DFT-PBEsol gives CGe$_3$Si [Imm2, #44] a volume of 17.5 Å³/atom.